Calculated properties

[PET-OMat-S (machine-learned potential)] KAgCl3 in R-3c, started as R3c: structural energy difference relative to the R-3c form = 0.16 meV atom⁻¹
[rev-vdW-DF2] elemental nitrogen (N) in P4_2/mnm: structural energy difference relative to the R-3c form = -1.91 meV atom⁻¹
[LDA] Sc2O3 in P-3m1: structural energy difference relative to the R-3c form = 62.66 meV atom⁻¹
[vdW-DF-cx] cementite-type trinickel carbide (remark: doubtful: it includes the strain energy of another functional's geometry): structural energy difference relative to the R-3c form = 11.48 meV atom⁻¹
[SCAN] bismuth nickel oxide (BiNiO3) in Imma (remark: doubtful: it includes the strain energy of another functional's geometry): structural energy difference relative to the R-3c form = -77.04 meV atom⁻¹